the gas-phase reaction Mg(triaz)2 → Mg(triaz) + triaz (triaz: 1,3-diisopropyltriazenido) was studied in a collision-limit estimate on PBE0-D3(BJ) (remark: not checked against measurements), where its log10 of an upper bound on the high-pressure rate constant in s⁻¹ (200 °C) equals -23.6, its log10 of an upper bound on the high-pressure rate constant in s⁻¹ (300 °C) equals -15.8 and its log10 of an upper bound on the high-pressure rate constant in s⁻¹ (400 °C) equals -10.2.